{"compound": "Be1 Mn1 O6 Si2", "space_group": "C2/c", "method": "r²SCAN+U", "electron mass (along b) [m_e]": 0.50, "electron mass (at 5° from the normal to the ab plane) [m_e]": 0.52, "electron mass (at 5° from a) [m_e]": 0.56}
{"compound": "Ca1 La1 Sn4", "space_group": "Cmcm", "method": "r2SCAN meta-GGA", "electrons per atom (filled shells, Sn 5p)": 2.7, "band centre from the Fermi level (filled shells, Sn 5p) [eV]": -2.54}
{"compound": "Hf2RhAl3", "space_group": "R-3m", "method": "r2SCAN meta-GGA", "nearest neighbours (Rh–Al) [Å]": 2.58, "nearest neighbours (Hf–Al) [Å]": 2.99}
{"compound": "Al3 Sr1 Zn2", "space_group": "P6/mmm", "method": "r2SCAN meta-GGA", "interband ε2 (3 eV)": 14, "interband ε2 (5 eV)": 3.4}
{"compound": "Na3BiO(OH)4·2H2O", "space_group": "P-1", "method": "r²SCAN+rVV10", "elastic constant (C11) [GPa]": 76.8, "elastic constant (C12) [GPa]": 29.2, "elastic constant (C13) [GPa]": 14.7, "elastic constant (C22) [GPa]": 79.9, "elastic constant (C23) [GPa]": 14.0, "elastic constant (C33) [GPa]": 50.6}
{"compound": "Co1 La6 Zn2", "space_group": "P-62m", "method": "r2SCAN meta-GGA", "nearest neighbours (La–Co) [Å]": 2.78, "nearest neighbours (La–Zn) [Å]": 3.27}
{"compound": "H1 Mg2 Na1 O7 Se2", "space_group": "Pnma", "method": "r2SCAN meta-GGA", "elastic constant (C11) [GPa]": 93.9, "elastic constant (C12) [GPa]": 26.1, "elastic constant (C13) [GPa]": 52.5, "elastic constant (C22) [GPa]": 106, "elastic constant (C23) [GPa]": 26.8, "elastic constant (C33) [GPa]": 96.5}
{"compound": "AcFeSbO6", "space_group": "P-31c", "method": "r²SCAN+U", "net moment [μB per atom]": 0.44}
{"compound": "Ta4Nb2Ga3C3", "space_group": "C2/c", "method": "r2SCAN meta-GGA", "states at Fermi level with spin-orbit coupling [per eV per atom]": 0.41}
{"compound": "C2 Ge1 Ti4 Zn1", "space_group": "P-6m2", "method": "r2SCAN meta-GGA", "mean Bader basin volume (Ti) [Å³]": 9.7, "mean Bader basin volume (Zn) [Å³]": 21.8, "mean Bader basin volume (Ge) [Å³]": 21.5, "mean Bader basin volume (C) [Å³]": 13.0}
{"compound": "Co2 Ge1 Se12 Ta4", "space_group": "C2/m", "method": "r²SCAN+rVV10", "energy of formation [eV per atom]": -0.69}
{"compound": "Nb1 V6 W1", "space_group": "Amm2", "method": "r2SCAN meta-GGA", "states at the Fermi level per eV per atom of its element (Nb 4d)": 0.75, "states at the Fermi level per eV per atom of its element (V 3d)": 1.27, "states at the Fermi level per eV per atom of its element (W 5d)": 0.50}